First-principles data

formula & system & method & remark & W-H distance at the transition state (a bond that the reaction forms) [Å] & Si-Cl distance at the transition state (a bond that the reaction forms) [Å] & H-Si distance at the transition state (a bond that the reaction breaks) [Å] & W-Cl distance at the transition state (a bond that the reaction breaks) [Å] & lower bound on the transition state's imaginary frequency [cm-1] \\
\hline
SiO$_{2}$(101) surface (α-cristobalite) bearing 4.9 OH/nm² as single silanols & reaction O-WCl4* + Si2H6 → O-WHCl3* + SiH2(SiH3)Cl (ligand swap with a co-reactant; following O-H* + WCl5 → O-WCl4* + HCl; the grafted W is bonded to one O and one OH of the surface), surface cell area 1.63 nm² & r2SCAN+rVV10 & the reference surface relaxed to a lower form & 1.81 & 2.43 & 1.69 & 2.50 & 203 \\